First-principles data

intermetallic Ni₂Cu₇Zn₃ (space group I4/mmm, #139) was studied in r²SCAN, where its bulk modulus equals 159 GPa.
Within r²SCAN, Zr₂O₉As₂ (space group Cmce, #64) is found to have a bulk modulus of 139 GPa.
Within r²SCAN, Ba₃NaSbO₆ (space group R-3c, #167) is found to have a bulk modulus of 90 GPa.
lanthanum rhodium aluminum silicide (La₂Rh₃AlSi₄) (space group P-4m2, #115) was studied in r²SCAN, where its bulk modulus equals 137 GPa.
intermetallic In₂Al (space group C2/c, #15) was studied in r²SCAN, where its bulk modulus equals 50 GPa.
Within r²SCAN, lanthanum nickel silicide (La₃Ni₂Si₃) (space group Cmcm, #63) is found to have a bulk modulus of 81 GPa.
CaIr2Sn2 (space group P4/nmm) was studied in r²SCAN, where its bulk modulus equals 121 GPa.
intermetallic CoRhIr₂ (space group I-4m2, #119) was studied in r²SCAN, where its bulk modulus equals 297 GPa.
Within r²SCAN, intermetallic Zr₂V₃Co (space group R-3m, #166) is found to have a bulk modulus of 164 GPa.
gadolinium yttrium oxide (Gd₃Y₁₃O₂₄) (space group P1, #1) was studied in r²SCAN, where its bulk modulus equals 147 GPa.
Within r²SCAN, ζ-Zn₁₃Mn is found to have a bulk modulus of 84 GPa.
Within r²SCAN+rVV10, LaCoIn2Bi (space group P4/mmm) is found to have a bulk modulus of 70 GPa.